DFT (r2SCAN) gives AlLuY2O [#123] (remark: doubtful: the cell and its end members may not have kept one structure) an energy of mixing from Y3AlO and Lu3AlO in the Pm-3m structure of -0.121 meV/atom.